Computed values

With vdW-DF2, we obtain for MeSH adsorbed on bare Mo(110) (coverage 0.89 per nm², intact) (remark: at best metastable, as a reacted form is lower in r2SCAN+rVV10) a shortest bond from adsorbate S to surface Mo of 2.54 Å.